Simulation summary

Compound & Symmetry & Method & Result \\
\hline
Al2FeO8Te & Cmmm & r2SCAN+U & 1D u_rms(Fe) at 298 K 0.046 Å; 1D u_rms(Al) at 298 K 0.057 Å; 1D u_rms(Te) at 298 K 0.044 Å; 1D u_rms(O) at 298 K 0.063 Å \\
BaPdWO6 & P312 & DFT-r2SCAN & 1D u_rms(Ba) at 298 K 0.104 Å; 1D u_rms(Pd) at 298 K 0.079 Å; 1D u_rms(W) at 298 K 0.080 Å; 1D u_rms(O) at 298 K 0.106 Å \\
ordered Hf0.5Zr0.5GeO4 & I-4m2 & DFT-r2SCAN & 1D u_rms(Hf) at 298 K 0.054 Å; 1D u_rms(Zr) at 298 K 0.055 Å; 1D u_rms(Ge) at 298 K 0.056 Å; 1D u_rms(O) at 298 K 0.080 Å \\
O6Pa2Pb & P-3m1 & DFT-r2SCAN & 1D u_rms(Pb) at 298 K 0.102 Å; 1D u_rms(Pa) at 298 K 0.058 Å; 1D u_rms(O) at 298 K 0.091 Å \\
Cr2S4Zr & C2/m & DFT-r2SCAN & 1D u_rms(Cr) at 298 K 0.078 Å; 1D u_rms(Zr) at 298 K 0.076 Å; 1D u_rms(S) at 298 K 0.082 Å \\
B2BaSe4 & Cc & r2SCAN+rVV10 & 1D u_rms(Ba) at 298 K 0.144 Å; 1D u_rms(B) at 298 K 0.114 Å; 1D u_rms(Se) at 298 K 0.126 Å \\
coldwellite (Ag2Pd3S) & - & DFT-r2SCAN & 1D u_rms(Pd) at 298 K 0.115 Å; 1D u_rms(Ag) at 298 K 0.119 Å; 1D u_rms(S) at 298 K 0.094 Å \\
C2PtRb2 & P-3m1 & DFT-r2SCAN & 1D u_rms(Rb) at 298 K 0.167 Å; 1D u_rms(Pt) at 298 K 0.123 Å; 1D u_rms(C) at 298 K 0.129 Å \\
O4VW & P-1 & r2SCAN+U & 1D u_rms(V) at 298 K 0.059 Å; 1D u_rms(W) at 298 K 0.053 Å; 1D u_rms(O) at 298 K 0.072 Å \\
GdCrO3 & Pnma & r2SCAN+U & 1D u_rms(Gd) at 298 K 0.064 Å; 1D u_rms(Cr) at 298 K 0.053 Å; 1D u_rms(O) at 298 K 0.072 Å \\
ZnMnAl4Se8 & C2 & DFT-r2SCAN & 1D u_rms(Zn) at 298 K 0.116 Å; 1D u_rms(Mn) at 298 K 0.118 Å; 1D u_rms(Al) at 298 K 0.103 Å; 1D u_rms(Se) at 298 K 0.105 Å \\
petzite Ag3AuTe2 & - & DFT-r2SCAN & 1D u_rms(Ag) at 298 K 0.189 Å; 1D u_rms(Au) at 298 K 0.183 Å; 1D u_rms(Te) at 298 K 0.152 Å \\
ordered Ga0.25Al0.75P & P-43m & DFT-r2SCAN & 1D u_rms(Ga) at 298 K 0.084 Å; 1D u_rms(Al) at 298 K 0.083 Å; 1D u_rms(P) at 298 K 0.078 Å \\
CrGa2InS6 & C2/c & DFT-r2SCAN & 1D u_rms(In) at 298 K 0.100 Å; 1D u_rms(Ga) at 298 K 0.091 Å; 1D u_rms(Cr) at 298 K 0.078 Å; 1D u_rms(S) at 298 K 0.105 Å \\
lanthanum phosphate & P21/c & DFT-r2SCAN & 1D u_rms(La) at 298 K 0.071 Å; 1D u_rms(P) at 298 K 0.067 Å; 1D u_rms(O) at 298 K 0.093 Å \\
CaMoN3 & C2/m & DFT-r2SCAN & 1D u_rms(Ca) at 298 K 0.085 Å; 1D u_rms(Mo) at 298 K 0.065 Å; 1D u_rms(N) at 298 K 0.085 Å \\
Al2MgS2Se2 & R-3m & r2SCAN+rVV10 & 1D u_rms(Mg) at 298 K 0.112 Å; 1D u_rms(Al) at 298 K 0.098 Å; 1D u_rms(Se) at 298 K 0.096 Å; 1D u_rms(S) at 298 K 0.102 Å \\
hexagonal lithium peroxide & - & DFT-r2SCAN & 1D u_rms(Li) at 298 K 0.106 Å; 1D u_rms(O) at 298 K 0.085 Å \\
BaNbF7 & P21/m & DFT-r2SCAN & 1D u_rms(Ba) at 298 K 0.101 Å; 1D u_rms(Nb) at 298 K 0.092 Å; 1D u_rms(F) at 298 K 0.148 Å \\
SrIn2SnO6 & R-3 & DFT-r2SCAN & 1D u_rms(Sr) at 298 K 0.092 Å; 1D u_rms(In) at 298 K 0.070 Å; 1D u_rms(Sn) at 298 K 0.066 Å; 1D u_rms(O) at 298 K 0.079 Å \\
ordered Sr0.375Ca0.625Te & R-3m & r2SCAN+rVV10 & 1D u_rms(Sr) at 298 K 0.106 Å; 1D u_rms(Ca) at 298 K 0.111 Å; 1D u_rms(Te) at 298 K 0.102 Å \\
CoCuGaO4 & Imma & r2SCAN+U & 1D u_rms(Cu) at 298 K 0.060 Å; 1D u_rms(Co) at 298 K 0.068 Å; 1D u_rms(Ga) at 298 K 0.063 Å; 1D u_rms(O) at 298 K 0.070 Å \\
BeMgSe2 & I-42d & DFT-r2SCAN & 1D u_rms(Mg) at 298 K 0.108 Å; 1D u_rms(Be) at 298 K 0.103 Å; 1D u_rms(Se) at 298 K 0.092 Å \\
Cu2S & P43212 & DFT-r2SCAN & 1D u_rms(Cu) at 298 K 0.116 Å; 1D u_rms(S) at 298 K 0.095 Å \\
F6MnZn & P-31c & r2SCAN+U & 1D u_rms(Zn) at 298 K 0.086 Å; 1D u_rms(Mn) at 298 K 0.074 Å; 1D u_rms(F) at 298 K 0.103 Å \\
Ag6CrO8Si & I41/amd & DFT-r2SCAN & 1D u_rms(Ag) at 298 K 0.118 Å; 1D u_rms(Cr) at 298 K 0.091 Å; 1D u_rms(Si) at 298 K 0.086 Å; 1D u_rms(O) at 298 K 0.121 Å \\
bismuth diselenide & C2/m & r2SCAN+rVV10 & 1D u_rms(Bi) at 298 K 0.127 Å; 1D u_rms(Se) at 298 K 0.117 Å \\
Pt3In7 & Im-3m & DFT-r2SCAN & 1D u_rms(Pt) at 298 K 0.080 Å; 1D u_rms(In) at 298 K 0.097 Å \\
AlInO3 & R-3 & DFT-r2SCAN & 1D u_rms(In) at 298 K 0.061 Å; 1D u_rms(Al) at 298 K 0.060 Å; 1D u_rms(O) at 298 K 0.067 Å \\
RhScSi & Pnma & DFT-r2SCAN & 1D u_rms(Sc) at 298 K 0.075 Å; 1D u_rms(Rh) at 298 K 0.064 Å; 1D u_rms(Si) at 298 K 0.071 Å \\
Hf5Sn4 & P63/mcm & DFT-r2SCAN & 1D u_rms(Hf) at 298 K 0.074 Å; 1D u_rms(Sn) at 298 K 0.073 Å \\
Ni2O14P4Si & C2/c & r2SCAN+U & 1D u_rms(Ni) at 298 K 0.078 Å; 1D u_rms(Si) at 298 K 0.065 Å; 1D u_rms(P) at 298 K 0.070 Å; 1D u_rms(O) at 298 K 0.095 Å \\